First-principles data

1. monoclinic V6C3N2 (No. 12): PET-OMAD-S (machine-learned potential) (remark: without LO-TO splitting) maximum zone-center phonon frequency (no LO-TO splitting) 825 cm^-1
2. trigonal KPS2 (No. 164): PET-OMat-S+D3(BJ) (machine-learned potential) V/N 21 Å^3/atom
3. orthorhombic magnesium scandium molybdenum oxide (MgScMoO4) (No. 74): r2SCAN+D3(BJ) electronic density of states near the Fermi level (within about 0.4 eV) 0.365 states/eV per atom
4. trigonal sodium strontium thallium chloride (NaSrTlCl6) (No. 149): DFT-PBEsol (remark: without LO-TO splitting) maximum zone-center phonon frequency (no LO-TO splitting) 234 cm^-1
5. cubic intermetallic Fe2Pt (No. 227): DFT-HSE06 net spin moment 2.1 μB per atom
6. tetragonal intermetallic Ru3CuAl4 (No. 123): DFT-PBEsol bulk elastic modulus 195 GPa
7. trigonal rubidium silver selenide (RbAg3Se2) (No. 164): LDA (VWN) calculated energy band gap 1.5 eV
8. tetragonal hafnium titanium silicide (HfTiSi) (No. 129): DFT-PBEsol resistivity ρ at 300 K 34 micro-ohm cm